Simulation summary

compound & space group & case & functional & remark & result \\
\hline
cubic C (carbon) & Fd-3m & platinum substitutional, charge -1, spin 3/2, about Td symmetry, nucleus: C with 4 C at 1.54 Å, 4.62 Å from the atom with the most spin, mean of 4 alike & DD-PBE0 on HSE06 geometries & - & isotropic ¹³C hyperfine coupling a 2.48 MHz; axial ¹³C hyperfine coupling b (A∥ = a + 2b) 0.13 MHz; net spin on the atom (in its Voronoi cell) 0.002 electrons \\
4H-silicon carbide & P63mc & vanadium incorporated on the silicon sublattice neighboring gallium incorporated on the silicon sublattice, 4H polytype, charge -1, spin 1/2, on the hexagonal site of Si and the quasi-cubic site of Si, about Cs symmetry, nucleus: C with 3 Si at 1.86 to 1.88 Å and 1 V at 1.98 Å, 1.98 Å from the atom with the most spin & PBEsol on HSE06 geometries & - & isotropic ¹³C hyperfine coupling a -14.6 MHz; axial ¹³C hyperfine coupling b (A∥ = a + 2b) -1.01 MHz; net spin on the atom (in its Voronoi cell) 0.003 electrons \\
HfO2 & Pca21 & C on O's site next to Zr on Hf's site, charge +1, spin 1/2, on the O site with 4 Hf at a mean 2.18 Å, about C1 symmetry, nucleus: C with 1 O at 1.43 Å, 3 Hf at 2.22 to 2.52 Å and 1 Zr at 2.25 Å, part of the defect and with the most spin & PBEsol on HSE06 geometries & the electron may be partly the host's own & isotropic ¹³C hyperfine coupling a 43.9 MHz; axial ¹³C hyperfine coupling b (A∥ = a + 2b) 56.2 MHz; net spin on the atom (in its Voronoi cell) 0.585 electrons \\
α-Al2O3 & R-3c & C on Al's site next to La on Al's site, charge -2, spin 1/2, about C1 symmetry, nucleus: C with 2 O at 1.41 to 1.43 Å, 1 Al at 2.11 Å and 1 La at 2.78 Å, part of the defect and with the most spin & PBEsol on HSE06 geometries & - & isotropic ¹³C hyperfine coupling a 195 MHz; axial ¹³C hyperfine coupling b (A∥ = a + 2b) 77.2 MHz; net spin on the atom (in its Voronoi cell) 0.676 electrons \\
low quartz (silica) & - & interstitial potassium atom neighboring carbon incorporated on the silicon sublattice, charge 0, spin 1/2, about C1 symmetry, nucleus: C with 3 O at 1.31 to 1.38 Å and 1 K at 3.04 Å, part of the defect and with the most spin & PBEsol on HSE06 geometries & - & isotropic ¹³C hyperfine coupling a 428 MHz; axial ¹³C hyperfine coupling b (A∥ = a + 2b) 63.4 MHz; net spin on the atom (in its Voronoi cell) 0.624 electrons \\
hexagonal boron nitride & - & carbon incorporated on the boron sublattice neighboring aluminum incorporated on the boron sublattice, at the measured lattice, charge 0, spin 1/2, about C1 symmetry, nucleus: C with 3 N at 1.37 to 1.43 Å, part of the defect and with the most spin & PBEsol on HSE06 geometries & - & isotropic ¹³C hyperfine coupling a 86.3 MHz; axial ¹³C hyperfine coupling b (A∥ = a + 2b) 52.4 MHz; net spin on the atom (in its Voronoi cell) 0.435 electrons \\
wurtzite aluminum nitride & P63mc & titanium incorporated on the aluminum sublattice neighboring carbon incorporated on the nitrogen sublattice, charge -1, spin 1/2, about Cs symmetry, nucleus: C with 3 Al at 1.89 to 1.92 Å and 1 Ti at 1.93 Å, part of the defect, 1.93 Å from the atom with the most spin & hybrid DFT (HSE06) & - & isotropic ¹³C hyperfine coupling a -12.0 MHz; axial ¹³C hyperfine coupling b (A∥ = a + 2b) 1.33 MHz; net spin on the atom (in its Voronoi cell) -0.021 electrons; net s spin on the atom (in its PAW sphere) -0.002 electrons; net p spin on the atom (in its PAW sphere) -0.018 electrons \\
monoclinic ZrO2 & P21/c & C on O's site next to N on O's site, charge +2, spin 1/2, on the O site with 3 Zr at a mean 2.09 Å and the O site with 3 Zr at a mean 2.09 Å, about C1 symmetry, nucleus: C with 1 N at 1.23 Å and 2 Zr at 2.29 to 2.41 Å, part of the defect and with the most spin & DD-PBE0 on HSE06 geometries & - & isotropic ¹³C hyperfine coupling a 16.4 MHz; axial ¹³C hyperfine coupling b (A∥ = a + 2b) 36.3 MHz; net spin on the atom (in its Voronoi cell) 0.379 electrons \\